{"compound": "(11-20)-oriented rhombohedral AuNa3Se2 surface", "space_group": "R-3c, no. 167", "method": "r2SCAN+rVV10", "surface energy per unit area [J/m²]": 0.38}
{"compound": "(110)-oriented cubic InNi2Ti surface", "space_group": "Fm-3m, no. 225", "system": "NSP calculation", "method": "r2SCAN", "surface energy per unit area [J/m²]": 1.65}
{"compound": "(010)-oriented orthorhombic Ag2BiO3 surface", "space_group": "Pnn2, no. 34", "method": "r2SCAN+rVV10", "surface energy per unit area [J/m²]": 0.96}
{"compound": "(01-12)-oriented rhombohedral Al3ReY2 surface", "space_group": "R-3m, no. 166", "method": "r2SCAN+rVV10", "surface energy per unit area [J/m²]": 1.79}